Computed values

compound, symmetry, method, formation energy [eV/atom]
MnPdCo3Ni3, Amm2, PET-OMat-S (machine-learned potential), 0.02